Simulation summary

chalcopyrite CdGeAs2 in I-42d by r²SCAN → ρ 5.493 g/cm³, average nearest-neighbor distance 2.498 angstrom, lattice parameter along the a axis 5.985 angstrom, cell length c 11.31 angstrom, average distance d_avg from As to the 4 nearest atoms 2.548 angstrom; vs experiment: density = 5.6 g/cm³ (crystalline state), a = 5.943, c = 11.217 Å (tetragonal)
Co6CuPd in Pmm2 by r²SCAN → ρ 9.502 g/cm³, average nearest-neighbor distance 2.459 angstrom, average distance d_avg from Cu to the 12 nearest atoms 2.564 angstrom, average distance d_avg from Pd to the 12 nearest atoms 2.578 angstrom
Zr4I8BrCl3 in Cm by HSE06+D3 → ρ 4.238 g/cm³, average nearest-neighbor distance 2.727 angstrom, lattice parameter along the a axis 14.68 angstrom, length of lattice vector b 12.93 angstrom, cell length c 7.529 angstrom, conventional unit-cell parameter β 120.8 deg
Zr3Ti2NbSn2Pb in Amm2 by r²SCAN → ρ 7.873 g/cm³, average nearest-neighbor distance 2.846 angstrom, lattice parameter along the a axis 3.899 angstrom, length of lattice vector b 12.99 angstrom, cell length c 7.555 angstrom, average distance d_avg from Ti to the 4 nearest atoms 2.771 angstrom